| Compound | System | Method | Remark | ¹⁷O C_Q [MHz] | Electric field gradient asymmetry parameter |
|---|---|---|---|---|---|
| amorphous InGaZnO4 cooled from the melt at 270 K/ps | O atom (bonded to 1 In and 2 Ga at 1.86 to 2.23 Å), defect-free quenched configuration #3 | r2SCAN meta-GGA | such values missed their lab check; a learned potential made the glass | 5.40 | 0.10 |